When Lu4N3 (I4/mmm) is calculated with SevenNet-0 (machine-learned potential), the incompressibility is 148 GPa.
When ZnHfO3 (R-3) is calculated with N12-SX, the theoretical direct band gap is 6.214 eV.
When MgZn3S3Se (P3m1) is calculated with DD-RSH-CAM, the theoretical band-gap energy is 3.54 eV.
When Y2PtTe (R3m) is calculated with HSE12, the DOS within ~0.2 eV of EF is 0.220 states/eV per atom and the mean Fermi velocity ⟨vF⟩ is 5.189 10⁵ m/s.
When LaNiZnGa2 (I-4m2) is calculated with OFR2, the ΔEf is -0.53 eV/atom.
We ran r2SCAN+rVV10 on MnGeO3 (Pmma) (remark: not the ground state) and found that its density ρ is 4.822 g/cm³, its ⟨dNN⟩ is 1.817 Å, its b is 3.051 Å and its average of the 4 shortest interatomic distances from the Mn site is 2.044 Å. As measured, MnGeO3 (orthopyroxene, Pbca) has a density of 4.777 g/cm³ (calculated from lattice constants, X-ray diffraction).
We ran DFT (r2SCAN) on RhAsSe (P213) (under an applied pressure of 10 GPa) and found that its lowest Γ-point phonon frequency excluding acoustic modes (imaginary reported as negative) is 134.3 cm-1.
When Li4AgCl5 (R3m) (-1% uniaxial deformation along [1-100]) is calculated with DFT (r2SCAN), the lowest Γ-point phonon frequency excluding acoustic modes (imaginary reported as negative) is 18.67 cm-1, the mean high-frequency relative permittivity is 2.619 and the zero-frequency electronic refractive index (directional average) is 1.618.